Within r2SCAN+rVV10, the 6-cation-layer rutile (P42/mnm) TiO2(110) slab in vacuum (2 × 1 lateral supercell, no passivation, Ca_Ti ×1 and V_O ×1 per 38 Å² cell, dopants in the outermost cation plane) (remark: this method missed its lab check) is found to have an E_seg of Ca from mid-film, negative = favorable of -1.487 eV per Ca.
the gas-phase dissociation As(NH2)(OtBu)2⁻ → As(NH2)(OtBu) + OtBu⁻ was studied in ωB97M-V//ωB97X-D3(BJ) (remark: not checked against measurements; the ion is at best metastable), where its energy of dissociation at 0 K equals 1.34 eV.
S/W(110) with 14.2 S atoms nm⁻² adsorbed on the originally clean surface (0.85 nm^2 surface supercell) was studied in r2SCAN+rVV10 (remark: a rebuilt layer, which a real surface needn't reach), where its mean Bader charge before the modification, lifted surface W bonded to 4 S of the added atoms equals -0.07 e and its post-modification mean Bader charge, lifted surface W bonded to 4 added S equals 1.77 e.
Within HSE06, vanadium on the Si site in β-Si3N4 (charge -2, spin 3/2, about Cs symmetry, nucleus: Si with 4 N at 1.63 to 1.76 Å, 2.95 Å from the atom with the most spin, mean of 2 alike) is found to have a net spin within the atom's Voronoi cell of 0.040 electrons, a s-projected spin magnetization within the atom's PAW sphere of 0.002 electrons, a N_p↑ − N_p↓ in the atom's PAW sphere of 0.009 electrons and an atomic d spin population ρ_d (PAW sphere) of 0.009 electrons.
Within transition-state theory on rev-vdW-DF2//r2SCAN+rVV10, the etch step (*O)3Si(OH) + HF(g) + NH3(g) → (*O)3SiF + H2O(g) + NH3(g) (HF replacing OH, with NH3 as the proton's relay) on hydroxylated α-cristobalite SiO2(101) with 4.9 single silanols per nm² (1.63 nm^2 surface supercell) (remark: r2SCAN+rVV10 missed its lab check on barriers; a higher saddle may lie on the way; other bonds change too; the products lie above the transition state; the saddle covers only a later part of the step) is found to have a log10 of the first-order rate constant in s⁻¹ for reaction of the adsorbed reactant at 25 °C of -6.8, a log10 of the first-order rate constant in s⁻¹ for reaction of the adsorbed reactant at 250 °C of 2.1 and a log10 of the first-order rate constant in s⁻¹ for reaction of the adsorbed reactant at 600 °C of 6.9.
Interstitial P diffusion in Ni3Al [Pm-3m] (pathway passes through substitutional P on the Ni site, with the Ni atom kicked out) was studied in PBEsol + harmonic transition-state theory on rescaled r2SCAN geometries and vibrations (remark: not checked against measurements; run without spin, though r2SCAN would give the crystal moments; most of the impurity would be trapped at vacancies, so a measured diffusivity would be lower), where its log10 diffusivity (m²/s, T = 100 °C) equals -30.3, its log10 diffusivity (m²/s, T = 400 °C) equals -19.2, its log10 diffusivity (m²/s, T = 800 °C) equals -14.1, its diffusion E_a (local Arrhenius slope, 400 °C) equals 1.84 eV and its common logarithm of the diffusion frequency factor D₀ in m²/s at 400 °C equals -5.5.
The reaction Sr(OCH3)2* → Sr vacancy + Sr(OCH3)2(g) at a top Sr atom (originally bonded to 7 F) on (111)-oriented SrF2 surface (1.29 nm^2 surface supercell) was studied in ωB97M-V//r2SCAN+rVV10 (remark: not checked against measurements), where its energy required for desorption of the etch product equals 6.53 eV.
A Co atom (in C11H10Co2O5; bonded to 4 C, and to 2 Pt of the surface) of the adsorbed product of the step CCTBA → CO* + C11H10Co2O5* (CCTBA dissociates at its Co-C bond) on bare Pt(111) slab (surface coverage 0.94 nm⁻²) was studied in r2SCAN ΔSCF on r2SCAN+rVV10 geometries (remark: not checked against measurements; the program warned about the relaxation's electronic state; the product may have lower forms; less sure for a transition metal in a compound), where its core-level Co 2p3/2 binding-energy shift (relative to Co bonded to 5 C and Co in gaseous CCTBA, after adding the adsorbate-free surface's work function) equals -2.20 eV, its initial-state part of the Co 2p3/2 shift (relative to Co bonded to 5 C and Co in gaseous CCTBA, after adding the adsorbate-free surface's work function) equals 0.22 eV and its final-state (screening) part of the Co 2p3/2 shift (relative to Co bonded to 5 C and Co in gaseous CCTBA, after adding the adsorbate-free surface's work function) equals -2.42 eV.
Within r2SCAN, Co diffusion along the (21-31) twin boundary in hcp Ru (remark: this method missed its lab check) is found to have a ΔE_seg (reference: most stable solute site in bulk Ru, negative = segregation favored) of -0.50 eV.
W_Mo in free-standing monolayer 2H-MoS2 under 2% biaxial tensile strain was studied in HSE06 (remark: such sites, shapes and spins missed their lab check), where its total spin moment, charge state 0 equals 0.0 μ_B, its nearest-neighbor distance of the W atom (to S) in the 0 charge state equals 2.40 Å and its Bader charge of the W atom in charge state 0 equals 1.54 e.
Within optB88-vdW//rev-vdW-DF2, the elementary step CH3OH* + Cl* ⟶ CH3O* + HCl* on Cl-precovered Mo(110) at 5.3 Cl per nm² (cell cross-section 1.12 nm^2) (remark: the same calculation in rev-vdW-DF2 missed its lab check on clean surfaces' barriers; the layer rearranges into a higher form than its reference, and a lower one may exist) is found to have a ΔE‡ from the separately adsorbed reactants of 0.91 eV.
Within PBEsol on rescaled r2SCAN geometries, a N interstitial defect in IrO2 [P42/mnm] (lowest-energy site, kick-out configuration with N on the O site, N coordinated by 1 O, host O displaced from lattice sites, N referenced to N2 gas) (remark: not checked against measurements) is found to have a solution energy without ZPE correction of 3.66 eV and a solution energy including r2SCAN zero-point energy of 3.72 eV.
Within r2SCAN on HSE06 geometries, Ir on Hf's site in monoclinic HfO2 [P21/c] (charge 0, spin 1/2, about C1 symmetry, nucleus: O with 1 Ir at 2.09 Å and 3 Hf at 2.17 to 2.29 Å, 2.09 Å from the atom with the most spin) is found to have an electric quadrupole interaction constant eQV_zz/h of O-17 of -4.18 MHz and a net spin within the atom's Voronoi cell of 0.043 electrons.
fcc Ir Σ27 (1 -4 1)/(-11 -4 5) asymmetric grain boundary (θ = 35.4°) with interstitial O (site ranked 3 of 123 by stability with a machine-learned interatomic potential (1 = most stable), 1.06 solute atoms/nm²) was studied in PBEsol (remark: not checked against measurements; the solute changed the boundary's structure), where its solute segregation energy with respect to the most stable solute site in bulk Ir (negative for attraction) equals -2.51 eV.
a single Cl atom inserted into amorphous Ir45Ta55 (in one cell, at the most stable site, with nearby atoms Ta 2.47, Ta 2.53, Ta 2.55, Ir 2.65, Ta 2.70 Å away, without zero-point energy) was studied in RPBE on rescaled r2SCAN geometries (remark: not checked against measurements; a most stable site has a host atom moved to another place, and a lower one may have been missed; a learned potential made the glass), where its solution energy per atom at the most stable site relative to Cl2 gas equals 1.33 eV.
Within RPBE, Rh-substituting Ge at the [001] symmetric tilt Σ5 (310) grain boundary in CsCl-type RhAl (area per solute atom of 0.84 nm²) (remark: not checked against measurements) is found to have a solute binding energy at the most stable site relative to a substitutional site in bulk RhAl, negative if bound of -1.93 eV.
Tc on the Ge site in tetragonal GeO2 (charge 0, spin 3/2, about D2h symmetry, nucleus: O with 2 Ge at 1.86 Å and 1 Tc at 1.98 Å, 1.98 Å from the atom with the most spin, mean of 2 alike) was studied in PBEsol on HSE06 geometries, where its Fermi contact hyperfine coupling a_iso of ¹⁷O equals 2.16 MHz, its ¹⁷O dipolar hyperfine coupling T (A∥ = a_iso + 2T) equals -2.82 MHz, its electric quadrupole interaction constant eQV_zz/h of O-17 equals 6.82 MHz and its net spin within the atom's Voronoi cell equals 0.086 electrons.
Within r2SCAN+rVV10, a surface Zr atom (bonded to 6 O, and to N of the adsorbate; 1.5 Å below the adsorbate-free surface's top heavy atom) beside the adsorbed product of the step O-Hf(NMe2)3* + H2O → O-Hf(NMe2)2(OH)* + HNMe2 (earlier: Hf(NMe2)4 binds at O-H and loses NMe2 as HNMe2) on hydroxylated (-111) surface of monoclinic ZrO2 with 4.5 bridging OH groups per nm² (surface coverage 0.75 nm⁻²) (remark: the product may have lower forms) is found to have a shortest Zr–O bond length of 2.08 Å, a largest bond length d(Zr–O) of 2.31 Å and a Zr–N bond length to the adsorbate of 2.44 Å.
Within optB88-vdW on rev-vdW-DF2 geometries, an ordered monolayer of the sulfonic acid C10H5F17O3S (R-SO3H → RSO3* + H*, R = 1H,1H,2H,2H-perfluorodecyl, H* on a surface anion) on clean rutile TiO2 (110) surface (areal density 2.61 nm⁻², 1-molecule supercell) (remark: not checked against measurements; sensitive to the slab's thickness) is found to have an average reaction energy per adsorbate (uncoated surface and gas as reference, negative = favourable) of -3.43 eV.
Within r2SCAN+rVV10, perovskite SrTiO3 with 6 Ca for Sr and 6 Hf for Ti in 8 formula units (one quasi-random cell, stress-free) (remark: not checked against measurements; the perovskite cell's tilts and polarity may come from its cation order) is found to have a formation energy relative to 0.25 perovskite SrTiO3 + 0.75 perovskite CaHfO3 of 103.5 meV per formula unit.
The etch step (*Si)3CH + H(g) → (*Si)2CH2 + *Si• (H• breaking the C-Si back bond, from the C side) on 4H-SiC(000-1):H (1 H per top C) (supercell cross-section 0.98 nm²) was studied in HSE06-D3(BJ)//r2SCAN+rVV10 with a CCSD(T) cluster correction (remark: this method missed its lab check on barriers; a lower path may exist; on the hexagonally stacked one of this polytype's two terraces; semilocal DFT tends to lower or remove radicals' barriers), where its activation energy from the adsorbed state equals 1.38 eV, its energy of the transition state with respect to the infinitely separated reactants equals 1.37 eV, its reverse activation barrier equals 0.74 eV and its effective barrier (largest energy rise from an earlier to a later state along the pathway) equals 1.38 eV.
Sn on the Y site in cubic Y2O3 [Ia-3] (charge 0, spin 1/2, on the Y site with 6 O at a mean 2.28 Å, about S6 symmetry, nucleus: O with 3 Y at 2.26 to 2.33 Å and 1 Sn at 2.27 Å, 2.27 Å from the atom with the most spin, mean of 6 alike) was studied in DD-PBE0 on HSE06 geometries (remark: this charge is never the stable one), where its Fermi contact hyperfine coupling a_iso of ¹⁷O equals -75.2 MHz, its ¹⁷O dipolar hyperfine coupling T (A∥ = a_iso + 2T) equals -11.4 MHz, its electric quadrupole interaction constant eQV_zz/h of O-17 equals -3.09 MHz and its net spin within the atom's Voronoi cell equals 0.085 electrons.
The reaction B(C2H5)3(g) + NH2* → NH(B(C2H5)2)* + C2H6(g) (exchange with a surface group; the two bonds swap partners) at a surface Ga atom on otherwise clean GaN(10-10) (a neighbouring N bears H, 1.32 nm² cell) was studied in rev-vdW-DF2//r2SCAN+rVV10 (remark: not checked against measurements), where its activation barrier from an intermediate equals 1.14 eV, its E_TS − E(separated reactants) equals -0.71 eV and its activation energy of the reverse reaction starting from the adsorbed products equals 1.19 eV.
The reaction Ga* + 3 F* + SiBr4(g) → GaF2Br(g) + SiFBr3(g) at the added Ga atom (originally bonded to 6 F) on GaF3(01-12) with one added GaF3 unit (2.01 nm² cell) was studied in RPBE//r2SCAN+rVV10 (remark: r2SCAN+rVV10 missed its lab check on which materials etch), where its net reaction energy per atom removed equals -0.07 eV.